According to r²SCAN, a statistically disordered mixed crystal of Ag2Zn0.25Fe0.75SiS4 (space group Pc, #7) has a mixing energy of 0.1 meV/atom, an interaction parameter of 0.003 eV per shared site, a net spin moment of 0.00 μB/atom, a density of 4.29 g/cm³ and a volume above Vegard's law of 0.0 %.
At the r²SCAN level, a statistically disordered mixed crystal of GaxB1−xN (x = 0.923) (space group F-43m, #216) shows a mixing energy of 67.6 meV/atom, an interaction parameter of 1.904 eV per shared site, a density of 6.05 g/cm³ and a volume above Vegard's law of 0.1 %.
According to r²SCAN+rVV10, a random alloy of SnS0.5Se0.5 (space group Pnma) has a mixing energy of 4.2 meV/atom, an interaction parameter of 0.034 eV per shared site, a density of 5.57 g/cm³ and a volume above Vegard's law of 0.5 %.
According to r²SCAN, a statistically disordered mixed crystal of Nb2.25Ti0.75Se4 (space group P63/m, #176) has a mixing energy of 14.6 meV/atom, an interaction parameter of 0.182 eV per shared site, a density of 6.04 g/cm³ and a volume above Vegard's law of 0.2 %.